Calculated properties

formula	symmetry	case	method	remark	result
CdS	F-43m	in tension along [100], other stresses relaxed	r2SCAN meta-GGA	past the first instability in r2SCAN	volume strain εV in tension at ε = 25% 4.0 %; volume strain εV in tension at ε = 27.5% 4.8 %; volume strain εV in tension at ε = 30% 5.6 %; volume strain εV in tension at ε = 32.5% 6.5 %; volume strain εV in tension at ε = 35% 7.5 %; volume strain εV in tension at ε = 37.5% 8.6 %
Pd₂Si (palladium silicide)	P6̄2m, No. 189	Fe2P-type structure, in shear on (01-10) along [0001], other stresses relaxed	r2SCAN meta-GGA	-	shear-induced dilatation at 1.4% shear strain 0.0 %; shear-induced dilatation at 3.5% shear strain 0.1 %; shear-induced dilatation at 7% shear strain 0.4 %
TiN (titanium nitride)	Fm3̄m, No. 225	in shear on (111) along [1-10], other stresses relaxed	r2SCAN meta-GGA	past the first instability in r2SCAN	shear-induced dilatation at 21% shear strain 3.6 %; shear-induced dilatation at 24.5% shear strain 5.0 %; shear-induced dilatation at 28% shear strain 6.5 %
Ni	Fm-3m	in tension along [100], other stresses relaxed	DFT (PBEsol)	-	volume strain εV in tension at ε = 1% 0.3 %; volume strain εV in tension at ε = 2.5% 0.8 %; volume strain εV in tension at ε = 5% 1.7 %; volume strain εV in tension at ε = 7.5% 2.7 %; volume strain εV in tension at ε = 10% 3.9 %; volume strain εV in tension at ε = 12.5% 5.1 %
HfB₂ (hafnium diboride)	P6/mmm, No. 191	AlB2-type structure, in tension along [2-1-10], other stresses relaxed	r2SCAN meta-GGA	past the first instability in r2SCAN	volume strain εV in tension at ε = 27.5% 19.9 %; volume strain εV in tension at ε = 30% 21.8 %; volume strain εV in tension at ε = 32.5% 23.8 %
HfO₂ (hafnium oxide)	Pca2₁, No. 29	polar orthorhombic structure, axes b < c < a, in tension along [001], other stresses relaxed	r2SCAN meta-GGA	-	volume strain εV in tension at ε = 9.4% 4.7 %; volume strain εV in tension at ε = 9.7% 4.8 %; volume strain εV in tension at ε = 10% 4.8 %
Mo (molybdenum)	Im3̄m, No. 229	periodically ordered alloy containing 1 Ni_Mo per 16 Mo lattice sites, neutral Mo15Ni cell of symmetry Pm-3m, in tension along [100], other stresses relaxed	r2SCAN meta-GGA	-	volume strain εV in tension at ε = 12.5% 4.3 %; volume strain εV in tension at ε = 13.8% 4.3 %; volume strain εV in tension at ε = 15% 4.3 %
Mo2C	Pbcn	ζ-Fe2N-type structure, axes a < c < b, in tension along [001], other stresses relaxed	r2SCAN meta-GGA	-	volume strain εV in tension at ε = 1% 0.4 %; volume strain εV in tension at ε = 2.5% 1.1 %; volume strain εV in tension at ε = 5% 2.2 %; volume strain εV in tension at ε = 7.5% 3.4 %; volume strain εV in tension at ε = 10% 4.5 %; volume strain εV in tension at ε = 12.5% 5.5 %
ZrN (zirconium nitride)	Fm3̄m, No. 225	in shear on (001) along [100], other stresses relaxed	r2SCAN meta-GGA	-	shear-induced dilatation at 35% shear strain 5.2 %
HfN (hafnium nitride)	Fm3̄m, No. 225	in tension along [110], other stresses relaxed	r2SCAN meta-GGA	past the first instability in r2SCAN	volume strain εV in tension at ε = 20% 10.0 %; volume strain εV in tension at ε = 22.5% 11.6 %; volume strain εV in tension at ε = 25% 12.9 %; volume strain εV in tension at ε = 27.5% 14.4 %; volume strain εV in tension at ε = 30% 16.1 %; volume strain εV in tension at ε = 32.5% 18.0 %
ZrC (zirconium carbide)	Fm3̄m, No. 225	in tension along [111], other stresses relaxed	r2SCAN meta-GGA	-	volume strain εV in tension at ε = 15% 10.1 %